Computed values

According to r²SCAN-D4//ωB97X-D3(BJ), the gas-phase dissociative electron attachment e⁻ + GaCl2(OSiMe3) → GaCl(OSiMe3) + Cl⁻ (remark: not checked against measurements) has a thermochemical threshold E$_{th}$(0 K) of 0.62 eV.
According to DD-PBE0, interstitial O in non-crystalline Ga$_{2}$O$_{3}$ (site relaxing to a peroxide at q = 0, d(O–Ga) = 1.86, 2.16 Å on the first O and 1.90, 2.16 Å on the second, E$_{F}$ = E$_{CBM}$, μ_O = ½E(O$_{2}$)) (remark: a learned potential made the glass; not checked against measurements, and a related check on crystals missed; one site in one model) has a formation energy at charge 0 of 0.77 eV and a formation energy at charge -2 of -2.84 eV.
According to rev-vdW-DF2, a parallel bilayer of WSe2 in AbA BcB stacking (under a vertical pressure of 8 GPa, sites lettered from the bottom, anions in capitals) (remark: not checked against measurements; sensitive to the choice of valence shells) has a vertical distance between the nearest atomic planes of adjacent layers of 2.672 angstrom.
According to DFT-PBEsol, an O vacancy in a stack of monoclinic HfO$_{2}$(010) sandwiched between Pt(111) electrodes (distance to the outermost electrode plane 2.1 Å, interface 1, neighbours: 2 Hf, 1 Pt, sheet density 9.4×10¹³ cm⁻²) (remark: one site in one model; only its sign was checked against measurements) has an electron barrier shift (positive for an increase in effective work function) of -0.21 eV.
According to rev-vdW-DF2, MoF$_{5}$ adsorbed on Mo(110) already carrying 7.1 F adatoms per square nanometre (surface cell area 1.12 nm²) (remark: the layer rearranges into a higher form than its reference, and a lower one may exist; it may split as it lands) has a nearest-neighbour distance from adsorbate Mo to surface Mo of 2.64 angstrom, a shortest F–Mo bond length between adsorbate and surface of 2.12 angstrom and a length of the longest Mo-F bond within the adsorbed species of 2.04 angstrom.
At the scalar-relativistic PBE0 level, a two-atom system of uncharged Al and Os in free space (lowest-energy state found, with respect to the isolated atoms) (remark: not checked against measurements) shows a pair potential V(r) at r = 0.25 Å of 9274.2 eV, a pair potential V(r) at r = 0.3 Å of 5908.4 eV, a pair potential V(r) at r = 0.35 Å of 3960.5 eV, a pair potential V(r) at r = 0.4 Å of 2759.3 eV, a pair potential V(r) at r = 0.45 Å of 1967.0 eV and a pair potential V(r) at r = 0.5 Å of 1421.6 eV.
According to scalar-relativistic r²SCAN, an isolated pair of neutral Fe and Ga atoms (lowest electronic state found, spin-unrestricted) has a mean-square total spin ⟨S²⟩ at a distance of 0.25 Å of 0.76, a mean-square total spin ⟨S²⟩ at a distance of 0.3 Å of 0.75, a mean-square total spin ⟨S²⟩ at a distance of 0.35 Å of 0.75, a mean-square total spin ⟨S²⟩ at a distance of 0.4 Å of 0.76, a mean-square total spin ⟨S²⟩ at a distance of 0.45 Å of 0.76 and a mean-square total spin ⟨S²⟩ at a distance of 0.5 Å of 0.76.
At the DFT-r2SCAN level, polar orthorhombic (Pca21) HfO$_{2}$ with Co on 9.38% of the cation sites and compensating vacancies on 4.69% of the O sites (zero pressure, one Hf$_{29}$Co$_{3}$O$_{61}$ SQS) (remark: not checked against measurements) shows a Hill-averaged bulk modulus of 201 GPa and a Hill-averaged shear modulus of 90 GPa.